Calculated properties

Compound	Symmetry	Case	Method	Remark	Result
gaseous Sb(OH)2⁻	-	singlet, anion of: dihydroxoantimony	ωB97X-D3(BJ)	-	net atomic charge of antimony in the Hirshfeld scheme -0.33 e; net Hirshfeld charge per coordinated OH group -0.33 e
volume diffusion of hydrogen in rhodium	-	-	DFT (r2SCAN)	this method missed its lab check	Q (formation + migration) 0.38 eV
amorphous HfO2 surface bearing 6.7 OH groups per nm²	-	tetrakis(dimethylamido)hafnium adsorbed on a full inhibitor layer of iodoethane (bound by EtI → C2H5* + I*; 1.7 per nm²), less one molecule per cell,, slab cell with a surface area of 1.19 nm²	ωB97M-V//r2SCAN+rVV10	not checked against measurements; includes a rearrangement of the surface; one patch of a glass that a learned potential made	energy of molecular adsorption, with negative values meaning bound -1.74 eV
aqueous half-reaction [VOCl(H2O)4]⁺ + e⁻ ⇌ [VCl(OH)2(H2O)3]	-	-	PBE0-D3(BJ)/SMD//B3LYP-D4 with 12 explicit outer waters	the method's mean absolute error on like measurements is 0.19 V	standard-state reduction potential referenced to SHE 0.36 V
otherwise H-terminated Si(110)	-	band of the antisymmetric Ge-H stretch of GeH3 bonded to Si (one mode per cell) at the reacting site after the step GeH4(g) → GeH3* + H* (at two bonded surface atoms (bare Si and bare Si)), A_cell = 1.3 nm²	rev-vdW-DF2	the product may have lower forms	d_avg of the bonds involved in the stretching mode 1.545 Å
amorphous In-Ga-Zn oxide (In:Ga:Zn = 1:3:6)	-	O atom (bonded to 1 In and 3 Zn at 1.94 to 2.09 Å), defect-free, quenched sample 3	HSE06 on r2SCAN geometries	such values missed their lab check; a learned potential made the glass	oxygen-17 quadrupolar coupling C_Q 2.31 MHz
Mo(110) with half a monolayer of O adsorbed at three-fold hollows in a (2×1) pattern	-	Al atom (bonded to 3 Cl, and to O of the surface) of intact adsorbed AlCl3, adsorbate coverage of 0.89 per nm²	r2SCAN ΔSCF on r2SCAN+rVV10 geometries	its lab check passed, but had no case like this; its calibration, in a metal, may not carry over; at best metastable, as a reacted form is lower	Al 2p3/2 core-level binding energy relative to EF (calibrated against one experimental peak) 75.11 eV
O_i in amorphous InGaZnO4 with a low mass density of 5.53 g/cm³	-	at a site where it rests at charge 0 as a peroxide ion, with O bonded to Zn at 2.05 Å, Zn at 2.05 Å, Zn at 2.35 Å, and O bonded to Zn at 2.14 Å, In at 2.20 Å, In at 2.26 Å	DFT (r2SCAN)	a learned potential made the glass; not checked against measurements, and a related check on crystals missed; a single hole may be bound too weakly; one site in one model	correlation energy U including structural relaxation -0.13 eV
As-substituted Si3Ge (P-4m2, 12.5% of the Ge sublattice, dopant concentration 1.5×10²¹ cm⁻³)	-	neutral dopants periodically arranged in the ordered alloy, cell fixed to the undoped r2SCAN one, site point group -42m	DFT (r2SCAN)	not checked against measurements	mean nearest-neighbour distance of arsenic 2.431 Å; As displacement from the substitutional site 0.00 Å; ⟨dNN⟩ of the replaced atom in the pure host 2.396 Å
H2 adsorbed on Si-terminated hexagonal MoSi2(10-11)	-	-	detailed balance with unit sticking on optB88-vdW//rev-vdW-DF2	the same calculation in rev-vdW-DF2 missed its lab check on binding energies	log10(k_des/s⁻¹) at 200 °C 11.2; log10(k_des/s⁻¹) at 300 °C 11.1; log10(k_des/s⁻¹) at 400 °C 11.1
gaseous AlMe2(OPh)⁻	-	doublet, anion of: dimethyl(phenoxo)aluminium	ωB97X-D3(BJ)	-	distance from central Al to ligand C 2.006 Å; interatomic distance d(Al-O) 1.816 Å; C–Al–C interatomic angle 112 deg; smallest carbon–aluminum–oxygen angle 104 deg; largest C–Al–O bond angle 109 deg
ordered GeSe0.75S0.25	P-1, triclinic	sulfur-site fluorine (F_S), alloy with an ordered atomic arrangement	DD-RSH-CAM	this method missed its lab check	highest stable charge state 1 e; minimum stable charge q_min -1 e
HfCp2Cl2 adsorbed on bare TiN(100)	-	coverage 0.86 per nm², intact	r2SCAN+rVV10	the program warned about an electronic state	d_min(Cl_ads-Ti_surf) 2.67 Å; largest change in Hf–Cl bond distance upon adsorption 0.081 Å; largest change in Hf–C bond distance upon adsorption -0.052 Å; largest change in C-C bond length on adsorption 0.013 Å
methylated amorphous SiO2 (a model of SiOCH), with 2.8 Si-CH3 and 1.4 OH per nm²	-	reaction O-H* + Si2H6 → O-SiH2(SiH3)* + H2, 1.45 nm² cell, gas at 10 Pa	transition-state theory on ωB97M-V//r2SCAN+rVV10	not checked against measurements; one patch of a glass that a learned potential made; the slab may have a lower form	250 °C desorption rate constant of the gaseous product, as log10(k/s⁻¹) 12.8
Ru2Al3	I4/mmm, tetragonal	fluorine interstitial (F_i), most favorable position, F surrounded by 3 Al and 1 Ru atoms, with respect to F in gaseous F2	r2SCAN+rVV10 on rescaled r2SCAN geometries	not checked against measurements	solution energy E_sol excluding zero-point energy -0.35 eV; solution energy including r2SCAN zero-point energy -0.33 eV
C2H5(ads) → C2H4(ads) + H(ads) on Al-terminated γ-TiAl(110)	-	-	RPBE//rev-vdW-DF2	not checked against measurements	reaction energy with each species adsorbed separately 0.82 eV